According to r2SCAN-D4//ωB97X-D3(BJ), the O-loss channel forming AlBr⁻ in DEA to gaseous AlOBr (remark: not checked against measurements) has a thermochemical threshold at 0 K of 4.13 eV.

At the r2SCAN+rVV10 level, dicarbonyl(methylcyclopentadienyl)(nitrosyl)molybdenum adsorbed on bare TiN(100) slab (1.16 nm² surface unit cell) (remark: not checked against measurements) shows a molecular adsorption energy (negative if bound) of -2.95 eV.

According to transition-state theory on rev-vdW-DF2//r2SCAN+rVV10, the reaction Hf(NO3)4 → HfN4O12* (with its ring open) at a full inhibitor layer of aniline (bound by aniline → C6H6N* + ½ H2; 2.0 per nm²) on pristine W(110) (1.48 nm² slab cell, gas phase at 10 Pa) (remark: not checked against measurements; from a constrained structure, not a true saddle; other bonds change too; with estimated vibrations) has a base-10 logarithm of the reverse rate coefficient in s⁻¹ at 250 °C of -45.0.

According to B2GP-PLYP-D3(BJ)//ωB97X-D3(BJ), the gas-phase dissociative ionization e⁻ + As(SiH3)3 → As(SiH3)2⁺ (rearranged) + SiH3 + 2 e⁻ (remark: not checked against measurements) has a thermochemical threshold at 0 K of 10.79 eV.

According to RPBE//r2SCAN+rVV10, the etch step (*Ge)(*Si)GeCl2 + HCl(g) → (*Si)GeCl3 + *GeH (HCl breaking the Ge-Ge back bond; once the site has reacted with 1 Cl2) on Cl-terminated Si0.5Ge0.5(100)-(2×1) with one Cl per dimer atom (at the Ge that starts bonded to Cl at 2.18, Cl at 2.27, Si at 2.44 and Ge at 2.52 Å, whose 2.52 Å bond breaks, 1.22 nm² cell) (remark: not checked against measurements; includes the strain of a crowded layer; one random arrangement of the alloy) has an adsorption energy E_ads before reaction (negative = exothermic) of 0.07 eV and a ΔE (separated reactants → product) of 0.50 eV.

At the transition-state theory on optB88-vdW//r2SCAN+rVV10 level, H2 adsorbed on bare Rh(111) (0.99 nm² cell, gas at 10 Pa) (remark: not checked against measurements; its electronic state is in doubt; r2SCAN+rVV10's magnetism here may be an artefact; the adsorbed molecule has a nearly broken bond) shows a log10 θ_mol,eq (fractional, non-reactive) at 250 °C of -5.8.

At the r2SCAN level, an O atom (bonded to 3 Ga; 3.91 Å from the defect) at interstitial H (charge +1; as a hydroxyl; nearest metals Ga at 2.4 Å, Zn at 2.4 Å, Ga at 2.6 Å, Ga at 3.1 Å and Ga at 3.2 Å) in amorphous Ga-Zn-O with Ga:Zn = 5:1 (remark: such values missed their lab check; a learned potential made the glass) shows a nuclear quadrupole coupling constant C_Q of ¹⁷O of 5.96 MHz and an asymmetry parameter of the nuclear quadrupole interaction of 0.35.

According to r2SCAN, a Co-on-Hf substitution in monoclinic HfO2 (space group P2_1/c, #14) (net spin moment: 5 μB for charge 0, 4 μB for charge -1) (remark: the same atoms are lower as another defect; the spin is unsure; the host also self-traps holes; such energies were too low in their lab check) has an optical ionization energy (vertical) for hole detrapping from charge 0 of 1.23 eV.

According to HSE06 (relaxed in HSE06), the nitrogen-on-oxygen substitutional defect in amorphous indium-gallium-zinc oxide (In:Ga:Zn molar ratio of 2:1:1) (O site with d(O–Zn) = 1.98 Å and d(O–In) = 2.07, 2.15, 2.28 Å in the defect-free cell) (remark: a learned potential made the glass; not checked against measurements, and a related check on crystals missed; one site in one model) has an incorporation energy of ½N2 into the O vacancy (initial charge 0, final charge -1, Fermi energy at the CBM, negative if exothermic) of 1.26 eV and an incorporation energy of ½N2 into the O vacancy (initial charge +2, final charge -1, Fermi energy at the CBM, negative if exothermic) of 0.87 eV.

According to r2SCAN+rVV10, the reaction O-H* + MoCl5 → O-MoCl4* + HCl at a full inhibitor layer of butyltrihydroxysilane (bound by Si(nBu)(OH)3 + OH* → SiC4H11O3* + H2O; 3.6 per nm²), less one molecule per cell, on amorphous Al2O3 with 7.2 OH per 100 Å² of surface (1.11 nm² surface unit cell) (remark: not checked against measurements; a product has no bond to the surface, and might desorb; one patch of a glass that a learned potential made; the reference layer relaxed to a lower form; the separated products may be too high; the slab has a lower form) has a reaction energy including product desorption, relative to the separated reactants of -1.20 eV.

At the rev-vdW-DF2//r2SCAN+rVV10 level, the reaction GeH2* → GeH* + H* (decomposition of an adsorbed fragment; the group's H moves to a surface Ge atom that is two bonds from its site) bridging the two atoms of one dimer (Ge and Ge) on otherwise clean Ge(001)-2×1 (2.56 nm² cell) (remark: r2SCAN+rVV10 missed its lab check on barriers) shows an Ea of 0.77 eV and a reverse barrier of 1.00 eV.

According to ωB97M(2) with measured sublimation enthalpies and rev-vdW-DF2's formation energy of the solid, the reaction NbH3Cp2(g) + 8 SiH3Cl(g) → NbSi2(s) + 2 cyclo[CH(SiH3)CHCHCHCH](g) + 4 SiCl2(g) + 21/2 H2(g) (remark: the same calculation in ωB97M-V missed its lab check) has a ΔHr at 298 K of 4.97 eV.